DFT results

crystal & space group & case & theory & result \\
\hline
Ru2PAs & Pmn21 & - & WC & calculated electronic band gap 0.00 eV \\
GeSi$_2$ & P$\bar{1}$, No. 2 & - & r2SCAN & lattice constant a 3.898 Å; b-axis lattice constant 6.753 Å; cell length c 10.30 Å \\
TiTaAl4 & Amm2 & (010) surface, 5.9 Å film & PBE & density of states N(E) averaged over approximately E$_F$ ± 0.2 eV 0.640 states/eV per atom \\
AgLi$_2$P & P6$_3$/mmc, No. 194 & (0001) surface plane, 7.7 Å film & PBE & surface energy σ 0.44 J m-2 \\
CeRuPO & P4/nmm & (100) surface, 7.9 Å film & CHGNet 0.3.0 (machine-learned potential) & surface energy σ 0.83 J m-2 \\
FeLiRb$_2$F$_6$ & P$\bar{3}$m1, No. 164 & (11$\bar{2}$0) surface plane, 12.1 Å film & MACE-MPA-0+D3(BJ) (machine-learned potential) & surface energy σ 0.46 J m-2 \\
D022 titanium trialuminide & - & Hf substitutional on Ti (Hf$_{Ti}$), 1 in 9 & SevenNet-l3i5 (machine-learned potential) & substitutional energy 0.16 eV \\
GaAg$_2$Li & Fm$\bar{3}$m, No. 225 & - & PBE & lattice constant a 6.375 Å; theoretical density 7.497 g/cm^3; average nearest-neighbour interatomic distance 2.760 Å; shortest nearest-neighbor distance 2.760 Å \\